The (110) surface of Cu2SnSSe2 (Cmc21) (17.6 Å film) was studied in HISS, where its CBM depth below vacuum equals 4.84 eV.
The (100) surface of Ga2AlN2P (Imm2) (8.5 Å film) was studied in HISS, where its CBM depth below vacuum equals 3.25 eV.
K2PtCl6-type potassium hexachlorotitanate (111) (11.2 Å thick) was studied in r2SCAN meta-GGA, where its CBM depth below vacuum equals 4.63 eV.
The (100) surface of CdHg2Zn2Te5 (I-4m2) (4.5 Å film) was studied in vdW-DF3-opt2, where its CBM depth below vacuum equals 3.83 eV.
Within r2SCAN meta-GGA, HgTe<sub>3</sub>Zn<sub>2</sub> (010) (Cc) (13.2 Å thick) is found to have a CBM depth below vacuum of 3.84 eV.
HSSc (11-20) (P-6m2) (5.2 Å thick) was studied in DFT (PBEsol), where its CBM depth below vacuum equals 3.69 eV.
A (010) slab of ClCs<sub>2</sub>HO (slab thickness of about 9 Å, indexed in the ordered cell, Cs atoms nearest the surface replaced with Rb) was studied in DFT (PBEsol), where its CBM depth below vacuum equals 1.43 eV.
Within r2SCAN meta-GGA, Cu<sub>2</sub>S<sub>4</sub>SiSr (100) (I-42m) (9.2 Å thick) is found to have a CBM depth below vacuum of 3.37 eV.
Within N12-SX, AgCdCsTe<sub>2</sub> (100) (I-4m2) (9.1 Å thick) is found to have a CBM depth below vacuum of 2.55 eV.
Within HSE06 hybrid DFT, InKO<sub>2</sub> (11-20) (P6<sub>3</sub>/mmc) (5.0 Å thick) is found to have a CBM depth below vacuum of 1.98 eV.
The (010) surface of TaNbO5 (P21/m) (5.7 Å film) was studied in r2SCAN meta-GGA, where its CBM depth below vacuum equals 3.71 eV.
BiInS<sub>2</sub> (010) (C2/m) (3.7 Å thick) was studied in DFT-LDA, where its CBM depth below vacuum equals 4.72 eV.